Calculated properties

CrW$_{3}$O$_{12}$ [Pmm2] by PET-MAD-S 1.6 (machine-learned potential) → volume 13.6 Å³ per atom
Al5InP6 [P31m] by GFN1-xTB (tight binding) → volume 22.3 Å³ per atom